According to DFT (PBEsol), TiGe$_2$O$_6$ (#162) has an elastic Debye temperature of 776.2 K.
At the DFT (PBEsol) level, NiPtTi$_2$Ge$_2$ (#115) shows an elastic Debye temperature of 391.9 K.
According to DFT (PBEsol), CuWNi$_2$ (#123) has an elastic Debye temperature of 398.0 K.
At the DFT (PBEsol) level, WAlC2 (P3m1) shows an elastic Debye temperature of 394.1 K.
According to GAM, AuRb$_4$Br$_3$ (#65) has an elastic Debye temperature of 123.4 K.
At the DFT (PBEsol) level, NiWTa$_2$ (#123) shows an elastic Debye temperature of 273.0 K.
At the r2SCAN meta-GGA level, Al$_2$PtTi (#123) shows an elastic Debye temperature of 420.4 K.
According to DFT (PBEsol), MnRuPtAl (F-43m) has an elastic Debye temperature of 413.6 K.
At the DFT (PBEsol) level, RbK3Na2Sb2 (P3m1) shows an elastic Debye temperature of 184.3 K.
At the DFT (PBEsol) level, chalcopyrite GaInSb$_2$ shows an elastic Debye temperature of 221.2 K.
At the DFT (PBEsol) level, TaNb2Mo3Al2 (C2) shows an elastic Debye temperature of 431.3 K.
At the DFT (PBEsol) level, Ca$_3$S$_2$Se (#164) shows an elastic Debye temperature of 409.7 K.
According to GAM, InSrO$_6$I (#149) has an elastic Debye temperature of 373.4 K.
According to DFT (PBEsol), SnSr$_6$GeO$_2$ (#225) has an elastic Debye temperature of 319.2 K.
According to PET-OMat-S (machine-learned potential), Sc$_2$TeSe (#160) has an elastic Debye temperature of 315.6 K.
According to EAM (force field), Cu$_2$NiPt (#119) has an elastic Debye temperature of 310.0 K.
At the DFT (PBEsol) level, Ag$_3$SbS$_2$Te$_2$ (#5) shows an elastic Debye temperature of 152.6 K.
At the DFT (PBEsol) level, Zn$_4$CdSeTe$_4$ (#160) shows an elastic Debye temperature of 212.8 K.
At the DFT (PBEsol) level, Ta2O5 (Cmmm) (at 1.5 GPa) shows an elastic Debye temperature of 425.3 K.
According to HSE06 hybrid DFT, SnCuHf$_2$ (#123) has an elastic Debye temperature of 250.0 K.
According to DFT (PBEsol), PdLaAs$_2$ (#166) has an elastic Debye temperature of 231.4 K.
According to DFT (PBEsol), Cu2MgSiS4 (Pc) has an elastic Debye temperature of 367.4 K.
At the DFT (PBEsol) level, LiCuInAlS4 (I-4) shows an elastic Debye temperature of 320.8 K.
According to r2SCAN meta-GGA, In$_2$MgGeN$_4$ (#121) has an elastic Debye temperature of 482.1 K.
According to DFT (PBEsol), CdAg$_2$GeS$_2$Te$_2$ (#5) has an elastic Debye temperature of 184.3 K.
According to DFT (PBEsol), Pb$_3$SnSSe$_3$ (#25) has an elastic Debye temperature of 203.1 K.
At the PET-OMAD-S+D3(BJ) (machine-learned potential) level, Sr$_6$SSe$_3$Te$_2$ (#12) shows an elastic Debye temperature of 253.0 K.
At the DFT (PBEsol) level, In$_5$Pd$_2$Sr (#71) shows an elastic Debye temperature of 218.9 K.
According to DFT (PBEsol), SnGe$_5$Pb$_2$ (#35) has an elastic Debye temperature of 205.1 K.
According to DFT (PBEsol), GaCs$_3$F$_6$ (#2) has an elastic Debye temperature of 137.8 K.
According to DFT (PBEsol), Al$_5$RhMoNb (#25) has an elastic Debye temperature of 476.0 K.
According to DFT-LDA, SnY$_2$S (#166) has an elastic Debye temperature of 253.7 K.